{"compound": "single Ti adatom at a close-packed step of fcc Co(100)", "method": "transition-state theory on RPBE", "remark": "the same calculation in r2SCAN+rVV10 missed its lab check on barriers", "edge-diffusion jump rate per path along the base of the step at 25 °C [s⁻¹]": 1.7e+09, "edge-diffusion jump rate per path along the base of the step at 100 °C [s⁻¹]": 7.2e+09, "edge-diffusion jump rate per path along the base of the step at 250 °C [s⁻¹]": 3.8e+10, "edge-diffusion jump rate per path along the base of the step at 400 °C [s⁻¹]": 9.5e+10}
{"compound": "O-terminated IrO2(100) / HfO2 (001) (monoclinic, space group P21/c) / O-terminated IrO2(100) capacitor with shorted electrodes", "system": "8 cation planes thick, clamped to the polar phase's lattice, twofold axis a along the polar phase's long axis, rutile IrO2 strained to fit the film, abrupt single-domain model, at the narrower of its two interfaces", "method": "r²SCAN+rVV10", "remark": "not checked against measurements; the electrode is strained by up to 5.1%; an electrode reconstructed; the film reconstructed here", "interfacial Hf–Ir contact density (Hf in the film, Ir in the electrode) [per nm²]": 14.0, "min. contact length (film Hf to electrode Ir) [Å]": 2.76, "avg. contact length, film Hf to electrode Ir [Å]": 3.29}
{"compound": "orthorhombic MoN", "space_group": "Pnma, No. 62", "system": "dissolved Pd, chemical potentials bounded by the elemental phases or spontaneous vacancy formation, competing compounds not considered", "method": "RPBE on r²SCAN geometries", "remark": "not checked against measurements; the perfect host can distort, which makes this less sure; this route is in doubt", "equilibrium Ea for interstitial diffusion from the ground-state site, Mo-rich [eV]": 6.85, "equilibrium Ea for interstitial diffusion from the ground-state site, N-rich [eV]": 7.29}
{"compound": "atomic H adsorbed on Ru(0001) precovered with 3.1 Me-amd per nm²", "system": "1.59 nm² cell, Me-amd: N,N'-dimethylacetamidinate", "method": "r²SCAN+rVV10//rev-vdW-DF2", "remark": "the same calculation in rev-vdW-DF2 missed its lab check on clean surfaces", "ΔEf (vs. H2(g)) [eV]": -0.70}
{"compound": "aqueous oxidation of the Si-Si bond of SiF3-SiF3 (a cluster model of silicon) by peracetic acid", "system": "explicit solvation by 3 extra waters, 1 molar etchant, oxidation in more than one elementary step", "method": "ωB97M-V/C-PCM//B3LYP-D4", "remark": "this method missed its lab check", "relative Gibbs energy of the pre-reactive complex (25 °C, separated reactants as zero) [kJ/mol]": 4.9, "G_rel of the 1st TS (forming Si–O bond, 25 °C, zero at separated reactants) [kJ/mol]": 8.6, "Gibbs free energy of the first intermediate (bond intact) relative to the separated reactants at 25 °C [kJ/mol]": 1.7, "ΔG(separated reactants → transition state 2) for forming the Si–O bond at 25 °C [kJ/mol]": 10.0, "second-intermediate Gibbs free energy relative to the reactant asymptote, bond whole, 25 °C [kJ/mol]": 0.7, "Gibbs energy of the third intermediate relative to the separated reactants (with the bond whole, 25 °C) [kJ/mol]": 16.2}
{"compound": "amorphous 2:3:1 indium-gallium-zinc oxide", "system": "O atom (of those within 4 Å) whose 1s level changes most at an O vacancy (charge +2)", "method": "LAK ΔSCF on r²SCAN geometries", "remark": "not checked against measurements; a learned potential made the glass; some sites include a lasting rearrangement of the glass", "site-to-site variation (1σ) in the O 1s core-level shift across 36 sites [eV]": 0.49}
{"compound": "initially bare rutile GeO2(110), after replacing 2.8 O per nm² by S", "system": "reaction O(surface) + 1/2 S2(g) → S(surface) + 1/2 O2(g), A = 1.07 nm² per surface cell", "method": "HSE06//r²SCAN+rVV10", "remark": "not checked against measurements; sensitive to the slab's thickness", "mean energy of reaction for building up this coverage from zero [eV]": 1.78}
{"compound": "baddeleyite-type HfO2", "system": "N_O-Cu_i pair, charge -1, spin 1/2, on the O site with 4 Hf at a mean 2.20 Å, about C1 symmetry, nucleus: O with 1 Cu at 1.97 Å and 3 Hf at 2.10 to 2.20 Å, 1.97 Å from the atom with the most spin", "method": "hybrid DFT (HSE06)", "remark": "this charge is never the stable one", "smallest-magnitude principal value of the ¹⁷O hyperfine tensor [MHz]": -12.6, "principal component of A(¹⁷O) with the second-largest magnitude [MHz]": -12.9, "¹⁷O A-tensor eigenvalue of largest magnitude [MHz]": -44.0, "core-polarization contribution to the ¹⁷O isotropic hyperfine coupling constant [MHz]": 8.35}